Computed values

* hydroxylated (0001) slab of wurtzite ZnO (bridging OH: 5.6 nm⁻²), surface Zn atom (bonded to 4 O, and to F of the adsorbate; 1.2 Å below the adsorbate-free surface's top heavy atom) beside intact adsorbed BF3, coverage = 0.92/nm2: r2SCAN ΔSCF on r2SCAN+rVV10 geometries (remark: its lab check passed, but had no case like this; the slab has an unscreened polarization field; the slab's own field lowers the top's lines by roughly 0.2 eV against the substrate's; its calibration, in a metal, may not carry over; a bond of the surface opens) Zn 2p3/2 core ionization energy (relative to the vacuum level of the surface with no adsorbate, calibrated using one experimental peak) 1024.56 eV